First-principles data

At the MACE-MPA-0 (machine-learned potential) level, Sn5MgO6 (No. 8) shows a bulk modulus of 41 GPa. According to PBEsol, Al3CuNiCo (No. 6) has a volume of 12.0 Å³/atom.